LAK on r²SCAN geometries gives a Ga atom (bonded to 5 O; 2.10 Å from the defect) at an O vacancy (charge +2; the missing O was bonded to 1 In, 1 Ga and 2 Zn; nearest metals Zn at 2.0 Å, Ga at 2.1 Å, Zn at 2.1 Å, In at 2.9 Å and Zn at 3.1 Å) in a-InGaZnO₄ (low density, 4.75 g/cc) (remark: such values missed their lab check; a learned potential made the glass) a quadrupole coupling C_Q of ⁷¹Ga of 27.0 MHz.
r²SCAN with semicore states predicts that a Ga atom (bonded to 5 O at 1.84 to 1.97 Å) in amorphous Ga2O3 (defect-free, quenched sample 1) (remark: such values missed their lab check; a learned potential made the glass) has a quadrupole coupling C_Q of ⁷¹Ga of 20.1 MHz.